DFT results

r2SCAN run on Cs2RbGaO3 (C2/m) finished: effective mass of electrons in the [101] direction = 0.35 m_0, electron effective mass along [010] = 0.36 m_0, effective mass of electrons in the [10−1] direction = 0.45 m_0
r2SCAN+U run on Sr2ZnNi2(PO4)4 (P1) finished: electron effective mass me* at 17° to [11−1] = 6.4 m_0, electron effective mass me* at 15° to [1−10] = 12 m_0, electron effective mass me* at 13° to [111] = 14 m_0
r2SCAN+rVV10 run on K3LuAs2 (Ibam) finished: me* along c = 0.29 m_0, me*[100] = 0.36 m_0, electron effective mass along [010] = 0.41 m_0
r2SCAN+rVV10 run on C30H32N2O2S2Si2 (P-1) finished: effective mass of electrons in the [1−10] direction = 1.5 m_0, electron effective mass along a direction 19° from the reciprocal axis c* = 31 m_0
r2SCAN+rVV10 run on Ba3GeO (Pnma) finished: electron effective mass along [010] = 0.26 m_0, me*[100] = 0.59 m_0, me* along c = 1.2 m_0
r2SCAN run on TlHP2O7 (P21/c) finished: electron effective mass along a direction 13° from the reciprocal axis c* = 0.50 m_0, electron effective mass along [010] = 0.51 m_0, effective mass of electrons at an angle of 13° to the crystallographic a axis = 0.74 m_0
r2SCAN+rVV10 run on C14H10O4N2 (P-1) finished: electron effective mass me* at 5° to [011] = 1.2 m_0, mn* at 6° to the bc-plane normal = 3.4 m_0, conduction-band effective mass 22° off the ac-plane normal = 13 m_0
r2SCAN+rVV10 run on Rb3CeSc2Se6 (C2/m) finished: electron effective mass along [010] = 0.78 m_0, mn* at 4° to the bc-plane normal = 0.82 m_0, effective mass of electrons at an angle of 4° to the crystallographic c axis = 1.0 m_0
r2SCAN+rVV10 run on Rb7O2BrCl2 (Imm2) finished: me*[100] = 0.41 m_0, me* along c = 0.48 m_0, electron effective mass along [010] = 0.48 m_0
r2SCAN run on KH2Cl3 (C2/c) finished: effective mass of electrons at an angle of 10° to the crystallographic a axis = 0.42 m_0, electron effective mass along [010] = 0.43 m_0, electron effective mass along a direction 10° from the reciprocal axis c* = 0.51 m_0
r2SCAN run on Na4PrPu3S8 (R-3m) finished: electron mass m* in the basal (ab) plane = 5.9 m_0
r2SCAN run on Li4Tb3BiS8 (R-3m) finished: electron mass m* in the basal (ab) plane = 0.55 m_0, me* along c = 0.69 m_0
r2SCAN+U run on KMnCl2F (P4/mmm) finished: electron mass m* in the basal (ab) plane = 0.39 m_0, me* along c = 0.58 m_0
r2SCAN+U run on Na3Ca2MoO6 (C2/m) finished: me*[100] = 4.2 m_0, electron effective mass along [010] = 22 m_0, electron effective mass perpendicular to the ab plane = 24 m_0
r2SCAN run on CsBiSiO4 (P21/m) finished: effective mass of electrons at an angle of 3° to the crystallographic a axis = 0.72 m_0, electron effective mass along [010] = 0.93 m_0, electron effective mass along a direction 3° from the reciprocal axis c* = 1.9 m_0
r2SCAN+rVV10 run on Mn2SnS6 (C2/m) finished: electron effective mass along [010] = 0.73 m_0, me* (⊥ bc) = 4.1 m_0, me* along c = 6.9 m_0